First-principles data

formula, symmetry, method, result
Ti2PtO6, "P42/mnm, #136", r2SCAN meta-GGA, bulk elastic modulus 243 GPa
Sc8BaAs4Se6, "Cmcm, #63", r2SCAN meta-GGA, formation energy -1.86 eV/atom